First-principles data

Within r2SCAN+rVV10, a neutral Al atom on Ge's site in chlorine-terminated Ge(110) surface (1.36 nm² cell) (remark: this method missed its lab check; includes the strain of a crowded layer) is found to have an E_seg(6→surface), negative = favourable of -0.78 eV, a segregation energy from the sixth atomic layer to the second atomic layer, negative if favourable of -0.05 eV, a 6th-to-3rd-layer segregation energy, negative when segregation is favoured of -0.09 eV and a fourth-layer segregation energy, referenced to the sixth layer, negative if favourable of -0.11 eV.
Within r2SCAN+rVV10, a neutral Al atom on Ga's site in clean GaP(110) (1.25 nm² cell) (remark: this method missed its lab check) is found to have an E_seg(6→surface), negative = favourable of 0.19 eV, a segregation energy from the sixth atomic layer to the second atomic layer, negative if favourable of -0.04 eV, a 6th-to-3rd-layer segregation energy, negative when segregation is favoured of 0.01 eV and a fourth-layer segregation energy, referenced to the sixth layer, negative if favourable of 0.00 eV.
Within RPBE//r2SCAN+rVV10, a neutral Se atom on P's site in clean (110) face of InP (1.47 nm² cell) (remark: r2SCAN+rVV10 missed its lab check) is found to have an E_seg(6→surface), negative = favourable of -0.87 eV, a segregation energy from the sixth atomic layer to the second atomic layer, negative if favourable of -0.39 eV, a 6th-to-3rd-layer segregation energy, negative when segregation is favoured of -0.25 eV and a fourth-layer segregation energy, referenced to the sixth layer, negative if favourable of -0.13 eV.
Within rev-vdW-DF2//r2SCAN+rVV10, a neutral Se atom on As's site in clean AlAs(110) (1.36 nm² cell) (remark: r2SCAN+rVV10 missed its lab check; may include the trapping of the dopant's carrier) is found to have an E_seg(6→surface), negative = favourable of -0.67 eV, a segregation energy from the sixth atomic layer to the second atomic layer, negative if favourable of -0.07 eV, a 6th-to-3rd-layer segregation energy, negative when segregation is favoured of -0.30 eV and a fourth-layer segregation energy, referenced to the sixth layer, negative if favourable of -0.22 eV.